Simulation summary

Calculations on CuZrF6 in P21/c with GGA-PBEsol yield a density of states within about 0.4 eV of the Fermi level of 0.169 states/eV per atom, a spin polarisation near the Fermi level of -19.08 %, a largest spin moment on one atom of 0.317 μB and an energy relative to the P-1 order of 127.1 meV/atom.

Calculations on Co3Ni7 in Amm2 with EAM (force field) (remark: without LO-TO splitting) yield a highest zone-center phonon of 328 cm⁻¹.

Calculations on Ag3Sn4 in P-3m1, trigonal with GGA-PBEsol yield a volume of 23.2 Å³ per atom.

With HSE12s, we obtain for BaSrFe2O6 in P4/mmm, tetragonal a largest spin moment on one atom of 3.983 μB.

Calculations on GaAl4N5 in I4/m, tetragonal with DFT-LDA yield a calculated band gap of 3.24 eV.

With PBEsol+D3(BJ), we obtain for bismuth selenide (Bi2Se3) in P31c, trigonal (+2% (10-10) biaxial strain) (remark: doubtful) a hole mass (harmonic mean over directions) of 0.671 m_e. In experiments on unstrained Bi2Se3 (R-3m), the hole mass is 0.125 m_e.

With HSE, we obtain for Sc2Ir3PdSi4 in P-4m2, tetragonal a volume of 15.8 Å³ per atom.

With GGA-PBEsol, we obtain for NaTlAs in C2/m, monoclinic a volume of 25.6 Å³ per atom.

With HSE, we obtain for Sc2Ti2ReAl3 in I-4m2, tetragonal a formation energy of -0.45 eV per atom.

With rev-vdW-DF2, we obtain for nitrogen (N) in C2/m, monoclinic (at 1.5 GPa) a volume of 16.7 Å³ per atom.

Calculations on Ba2WTiO6 in Fm-3m with r²SCAN yield a formation energy of -3.03 eV per atom.

With HSE06+D3, we obtain for La2PbI2 in R-3m, rhombohedral ((001) in-plane biaxial strain of +1%, no out-of-plane cell relaxation) a mean distance to the nearest neighbour of 3.277 Å, a shortest distance from La to its first shell of neighbours of 3.245 Å and a longest distance from La to its first shell of neighbours of 3.324 Å.

With WC, we obtain for NaCuSe in P63/mmc, hexagonal (remark: doubtful: the gap is so narrow that the bands may be inverted) a hole mass (harmonic mean over directions) of 0.111 m_e.

Calculations on TaVZr2Se8 in P-1, triclinic with SCAN+rVV10 yield a calculated band gap of 0.00 eV.

Calculations on Sc3Co2Zn in P4/mmm, tetragonal with r²SCAN-L (remark: not the ground state; doubtful) yield a volume of 16.1 Å³ per atom.

With Stillinger-Weber (force field), we obtain for Zn6Hg2S6TeSe in Imm2, orthorhombic (-1.6% (001) biaxial strain) an energy relative to the unstrained cell of 3.728 meV/atom and a mean in-plane stress, positive in tension of -1.669 GPa.

With PET-MAD-S 1.6 (machine-learned potential), we obtain for Cu2HgGeTe4 in C2 an energy relative to the I-42m order of 15.36 meV/atom.

With r²SCAN+D3(BJ), we obtain for C10Br8N2 in P21/c, monoclinic a hole mass (harmonic mean over directions) of 3.639 m_e.

With GGA-PBEsol, we obtain for D03 triiron aluminide (+1.5% [110] uniaxial strain, lateral dimensions fixed) a mean distance to the nearest neighbour of 2.451 Å, a shortest distance from Al to its first shell of neighbours of 2.453 Å and a longest distance from Al to its first shell of neighbours of 2.475 Å.

Calculations on LiClF6 in R-3 with r²SCAN yield a hole mass (harmonic mean over directions) of 4.639 m_e and a median energy of the optical transitions of 6.656 eV.

Calculations on TaNi6As in P4/mmm, tetragonal with PBEsol+DMFT yield a largest lasting moment of a d shell in the paramagnet of 0.138 μB, a largest instantaneous moment of a d shell of 1.031 μB and a mass enhancement of the quasiparticles of 1.384.

Calculations on PdPt4 in C2/m, monoclinic (at 12 GPa) with OFR2 yield a volume of 14.4 Å³ per atom.

Calculations on Pd6AuAg in P4/mmm, tetragonal (fixed Pd6AuCu cell) with r²SCAN (remark: doubtful) yield a density of states within about 0.2 eV of the Fermi level of 0.936 states/eV per atom.

Calculations on Zr6GaAl in P-6m2 with MACE-MPA-0 (machine-learned potential) yield a volume of 20.8 Å³ per atom.

With Stillinger-Weber (force field), we obtain for Hg4S3Te in Pm, monoclinic a bulk modulus of 60 GPa.

With r²SCAN+D3(BJ)-ATM, we obtain for Y3VO6 in R3, rhombohedral (remark: doubtful: the run may have ended in a false, metastable or unconverged electronic or spin state) a density of states within about 0.2 eV of the Fermi level of 0.534 states/eV per atom and a spin polarisation near the Fermi level of 100 %.

With PET-OMat-S (machine-learned potential), we obtain for V3Ta5 in P4/mmm, tetragonal an elastic constant C44 of 20.83 GPa, a Poisson's ratio (Hill average) of 0.427, a longitudinal speed of sound in a polycrystal of 3.993 km/s, a transverse speed of sound in a polycrystal of 1.428 km/s and an elastic Debye temperature of 189.7 K.

With rVV10, we obtain for AlGa3Sn4S4 in Pm, monoclinic (at 3 GPa) (remark: doubtful: the cells may differ in a second way, such as a distortion that only some of them made, so their differences needn't come from the stated change) a density of states within about 0.4 eV of the Fermi level of 0.294 states/eV per atom.

With PBEsol+D3, we obtain for Ba2Au2STeF2 in P4mm, tetragonal a calculated band gap of 0.49 eV.

Calculations on MgCd2Sn2O5 in Cm with HSE yield an electron effective mass of 0.57 electron masses.

With GGA-PBEsol, we obtain for Ta6PdPt in Pm-3, cubic (uniaxial [111] strain of +0.8%) a density of states within about 0.2 eV of the Fermi level of 1.047 states/eV per atom, an energy relative to the unstrained cell of 0.662 meV/atom and a uniaxial stress, positive in tension of 1.601 GPa.

With r²SCAN, we obtain for YCo3Ni2 in P6/mmm (spins parallel) a magnetic moment of 0.97 μB per atom.